Computed values

At the r2SCAN+U level, BaMn(PO₄)₂ in C2/m shows a shear modulus G of 51.6 GPa, a Young's modulus of 127 GPa, a ν of 0.23, a calculated density of 4.05 g/cm³, a bulk modulus B of 67.2 GPa and a universal anisotropy index A^U of 0.72.
According to r2SCAN+rVV10, Tl₃CePu₂S₆ in C2/m has a μ_0M of 0.39 T.
At the DFT (r2SCAN) level, Pd5Cu6Zn in Immm shows a mean imaginary dielectric constant ε₂ due to interband transitions at wavelengths of 800 to 2500 nm of 23.
According to DFT (r2SCAN), Na5CeO5 in C2/m has a nearest-neighbour Ce–O distance of 2.18 Å and a nearest-neighbour Na–O distance of 2.26 Å.
At the DFT (r2SCAN) level, Ta₄C₂AsP in P-6m2 shows a stiffness coefficient c11 of 387 GPa, a stiffness coefficient c12 of 129 GPa, a stiffness coefficient c13 of 183 GPa, a stiffness coefficient c33 of 426 GPa and a stiffness coefficient c44 of 193 GPa.
According to DFT (r2SCAN), Sc3PdC4 in Immm has a DOS at the Fermi level of 0.25 per eV per atom.
According to DFT (r2SCAN), Y6AlS4 in Cmcm has a reflectance at 450 nm of 36 %, a reflectance at 550 nm of 51 %, a reflectance at 633 nm of 56 % and a reflectance at 650 nm of 57 %.
At the DFT (r2SCAN) level, Mn₂FeCuN in P4/mmm shows a V_zz at the Cu nucleus of 0.07 ×10²¹ V/m², a (V_xx − V_yy)/V_zz at the Cu site of 0.00, a Cu quadrupolar coupling constant C_Q (absolute value) of 0.358 MHz, a highest nuclear quadrupole resonance frequency of copper of 0.179 MHz, a V_zz at the N nucleus of -0.67 ×10²¹ V/m² and a (V_xx − V_yy)/V_zz at the N site of 0.00.
At the DFT (r2SCAN) level, La₈RhPt₂ in C2/m shows a Pt 5d electron count per atom (filled states) of 8.8 and an E_F-referenced center of mass of the occupied Pt 5d partial DOS of -3.60 eV.
At the DFT (r2SCAN) level, CsAlF₄·2H₂O in C2/c shows a calculated smallest direct band-gap energy E_g,dir of 7.37 eV.
According to DFT (r2SCAN), Sr₂Au₃ZnIn₄ in P-4m2 has a volume of 24.7 Å3/atom.
At the DFT (r2SCAN) level, CaZn₆Ga₂ in P4/mmm shows a shortest Ga–Ga distance of 2.49 Å, a nearest-neighbour Zn–Ga distance of 2.52 Å, a shortest Zn–Zn distance of 2.69 Å and a nearest-neighbour Ca–Ga distance of 3.18 Å.
At the DFT (r2SCAN) level, Ni2CuGe4 in R-3m shows a mean Bader charge on nickel atoms of -0.34 e, a mean Bader charge on copper atoms of 0.01 e and a mean Bader charge on germanium atoms of 0.17 e.
According to DFT (r2SCAN), Ta₄Cu₃ in P6/mmm has an ε_2 at 3 eV excluding the intraband (Drude) term of 15 and an ε_2 at 5 eV excluding the intraband (Drude) term of 10.
According to DFT (r2SCAN), Ca₂MgAu₄Ga₃ in P-4m2 has a bulk modulus K of 77 GPa.
At the r2SCAN+U+rVV10 level, CoSeO₄·5H₂O in P-1 shows a shear modulus G of 17.2 GPa, a Young's modulus of 45.0 GPa, a ν of 0.31, a calculated density of 2.63 g/cm³, a bulk modulus B of 37.6 GPa and a universal anisotropy index A^U of 0.53. When CoSeO4·5H2O (P-1) is measured, the density is 2.512 g/cm³ (triclinic).
At the DFT (r2SCAN) level, Ba₂Cu₃ZnF₁₄ in C2/c shows a V_zz at the Ba nucleus of 2.86 ×10²¹ V/m², a (V_xx − V_yy)/V_zz at the Ba site of 0.95, a Ba quadrupolar coupling constant C_Q (absolute value) of 16.3 MHz, a highest nuclear quadrupole resonance frequency of barium of 9.30 MHz, a V_zz at the Zn nucleus of 4.20 ×10²¹ V/m² and a (V_xx − V_yy)/V_zz at the Zn site of 0.63.
At the DFT (r2SCAN) level, beta-NaAlO₂ shows a m_e* along a of 0.44 m0, a m_e* along c of 0.44 m0 and an effective mass of electrons along the crystallographic b axis of 0.45 m0.
According to DFT (r2SCAN), TiGe2O6 in C2/c has an O 2p electron count per atom (filled states) of 5.0 and a centre of gravity of the occupied O 2p states with respect to the top of the valence band of -2.12 eV.
At the DFT (r2SCAN) level, Ca₂Pt₃GaSi₄ in P-4m2 shows a formation energy of -0.87 eV/atom.
According to DFT (r2SCAN), Y₃Si₅ON₉ in Pbcm has an energy above the convex hull of 0.0 meV per atom, a cohesive energy per atom of 6.30 eV/atom and a calculated density of 4.26 g/cm³.
At the r2SCAN + spin-orbit coupling level, C₃H₁₁ClNOP in P-1 shows a spin-orbit-induced spin splitting in the valence band of 0.00 meV, a coefficient α of the SOC-induced valence-band spin splitting of 0.00 eV Å, a spin splitting Δ_CB of 0.00 meV and a coefficient α of the linear-in-k spin splitting in the conduction band of 0.00 eV Å.
According to DFT (r2SCAN), Ca₂MgPd₂ in Immm has a PDOS(E_F) of calcium 3d orbitals per eV per atom of Ca of 0.37 and a PDOS(E_F) of palladium 4d orbitals per eV per atom of Pd of 0.099.
According to r2SCAN shifted to the HSE06 gap, K₂BaOsO₄ in I-4m2 has a calculated absorption threshold measured from the band-gap energy of 0.40 eV, an E_onset (direct absorption, α = 10/μm) of 4.32 eV, a direct absorption coefficient at 589 nm of 1.8 per μm and an ideal solar cell efficiency for a 0.5 μm thick absorber with direct absorption only of 12.0 %.